PBEsol run on fluorite-type cobalt disilicide (Fm-3m, #225) finished: lowest zone-centre optic mode frequency (negative when imaginary) = 340.2 1/cm
PBEsol run on ZnIn4N4S (R3m, #160), ε_biax = +2% in the (0001) plane, all other strains zero finished: lowest zone-centre optic mode frequency (negative when imaginary) = 44.47 1/cm
r²SCAN run on KCN (potassium cyanide) (Pnma, #62) finished: lowest zone-centre optic mode frequency (negative when imaginary) = 16.51 1/cm
r2SCAN+rVV10 run on Ge2In2STe4 (P-3m1, #164) finished: lowest zone-centre optic mode frequency (negative when imaginary) = -122.1 1/cm
r2SCAN+D3(BJ) run on α-Bi2SeO5, +0.8% axial strain in the [001] direction finished: lowest zone-centre optic mode frequency (negative when imaginary) = 11.66 1/cm
PBEsol run on L12 TaCo3 (Pm-3m), -0.75% biaxial strain in the (001) plane finished: lowest zone-centre optic mode frequency (negative when imaginary) = 171.8 1/cm
r²SCAN run on ordered GaSb0.5P0.5 (I-42d, #122) finished: lowest zone-centre optic mode frequency (negative when imaginary) = 74.99 1/cm
PBEsol run on RbYS2 (P63/mmc) finished: lowest zone-centre optic mode frequency (negative when imaginary) = 47.62 1/cm, average ε∞ = 5.019, zero-frequency electronic refractive index (directional average) = 2.240, birefringence (ne − no) = -0.231
r²SCAN run on RhBiSe (P2_13, #198), pressure: 10 GPa finished: lowest zone-centre optic mode frequency (negative when imaginary) = 83.54 1/cm
PBEsol run on Co4Ga3Ge (P4/mmm, #123), -0.5% axial strain in the [110] direction finished: lowest zone-centre optic mode frequency (negative when imaginary) = 75.60 1/cm
PBEsol run on Li3PS4 (lithium tetrathiophosphate) (I-42m, #121) finished: lowest zone-centre optic mode frequency (negative when imaginary) = 90.68 1/cm, average ε∞ = 4.335, zero-frequency electronic refractive index (directional average) = 2.082, birefringence (ne − no) = 0.055
HISS run on Rb2CsKAg4S4 (C2/m, #12) finished: lowest zone-centre optic mode frequency (negative when imaginary) = 45.40 1/cm